Calculated properties

V₂NiPt₂Pd [Pmm2, #25] by SevenNet-0 (machine-learned potential) (remark: doubtful: it relaxed to a cell whose proportions differ from the given one's by over 8%) → Hill-averaged shear modulus GH 47.71 GPa, Hill-averaged Young's modulus 133.1 GPa, highest Γ-point phonon frequency of the simulation cell 257.7 1/cm, ΔH_mix relative to V₂Pt₃Pd (Pmm2) and V₂Ni₃Pd (Pmm2) -20.39 meV per atom, νH 0.395, polycrystalline P-wave velocity 4.563 km s⁻¹
Sr2Ag [Pnnm] by DFT-r2SCAN → min. optical phonon freq. at Γ (imag. as negative) 40.60 1/cm
TiIn [P4/mmm, #123] by DFT-PBEsol → DOS within ~0.2 eV of EF 0.818 states/eV per atom, average band velocity magnitude at EF 3.616 10⁵ m/s, intraband plasma frequency ωp (isotropic average) 4.215 eV, intraband plasma frequency ωp (E ∥ ab) 4.527 eV, c-axis Drude plasma frequency 3.509 eV, orientationally averaged ρλ figure of merit 11.45 10⁻¹⁶ Ω m²
Hf₄CoAg [P4/mmm, #123] by DFT-r2SCAN → DOS within ~0.4 eV of EF 0.621 states/eV per atom, spin polarization near the Fermi level -3.93 %, max. atomic spin moment ms 1.406 μB
SnSi3 [Pmmn] by DFT-r2SCAN → mean atomic volume 23 A^3/atom
FeCoNi2 [P4/mmm], +2% biaxial strain in the (001) plane, other dimensions held by DFT-PBEsol → net spin moment 1.4 μB/atom
Cs4TlCl5 [I4] by DFT-r2SCAN (remark: doubtful) → electron effective mass m* 0.90 m_0
tetragonal Rh₂CoSb by PBEsol+DMFT → maximum dynamically screened moment of a d shell in the paramagnetic state 1.689 μB, maximum equal-time d-shell moment 1.894 μB
Ga₄As₃Bi [P-43m, #215] by DFT-r2SCAN → heat of formation -0.3 eV atom⁻¹
In3PAsSb [C222] by DFT-r2SCAN → heat of formation -0.3 eV atom⁻¹
NiCN2 [R-3m], -1.5% biaxial strain in the (0001) plane by r2SCAN+rVV10 → max. atomic spin moment ms 1.495 μB, E(ε) − E(0) 2.936 meV per atom, avg. in-plane stress (+ = tension) -3.302 GPa
RhNiZn2 [Fm-3m] by LDA (VWN) → calculated bandgap 0.0 eV
Ir3Te8 [R-3] by PET-OMAD-S (machine-learned potential) → C44 61.79 GPa, νH 0.235, polycrystalline P-wave velocity 3.850 km s⁻¹, transverse sound velocity vt of the polycrystalline aggregate 2.265 km s⁻¹, Debye temperature derived from elastic moduli 258.6 K
Ga₄Sn₂TeS [I-4, #82] by HSEsol+SOC → calculated bandgap 0.6 eV
TiRu₂P₂ [I4/mmm, #139], in the ScRu₂P₂ lattice by DFT-HSE06 → calculated bandgap 0.0 eV
ZnLi₃ [I4/mmm, #139] by DFT-HSE06 → DOS within ~0.2 eV of EF 0.331 states/eV per atom, average band velocity magnitude at EF 9.824 10⁵ m/s